First-principles data

- freestanding ZrO2 membrane with (-101) faces and 8 cation layers, derived from the monoclinic P21/c polymorph, surface oxygen replaced by chlorine (2 Cl per O), 1 O exchanged per side per 35 Å²: r2SCAN+rVV10 (remark: not checked against measurements) surface energy γ (mean of both faces, relative to the crystal and free HCl and H2O at 0 K) 0.6 J m⁻², ΔE vs. bulk m-phase (P21/c) and free HCl and H2O at 0 K 173.7 meV per cation, reaction energy relative to the bare film per O replaced by 2 Cl, consuming HCl and releasing H2O (negative if favorable) -2.263 eV, size of the vacuum-level shift from one face to the other 0.00 eV, ionization potential change ΔI compared with the bare slab (bulk valence band top to vacuum level, both faces averaged) 2.33 eV
- unsupported (001) nanosheet comprising 8 cationic layers of orthorhombic Pca21-Hf0.5Zr0.5O2, polar direction c, Hf/Zr/Hf/Zr plane sequence, 1×2 slab cell, O²⁻ addition (positive face) and removal (negative face), 1 of each per 53 Å² cell: r2SCAN+rVV10 (remark: not checked against measurements) surface energy γ (mean of both faces) 2.2 J m⁻², E_rel (reference: bulk monoclinic P21/c) 498.5 meV per cation, bulk energy of the parent phase with respect to monoclinic P21/c bulk 39.3 meV per cation, E_vac at the face with positive polarisation charge referenced to E_vac at the face with negative polarisation charge -0.43 eV
- a free-standing (111) film of 3 cation layers cut from cubic P-43m HfO2, bare, held to its symmetry: r2SCAN on r2SCAN+rVV10 geometries (remark: not checked against measurements; keeps its phase only while its symmetry is held) surface energy γ (mean of both faces) 1.2 J m⁻², E_rel (reference: bulk monoclinic P21/c) 746.6 meV per cation, size of the vacuum-level shift from one face to the other 0.03 eV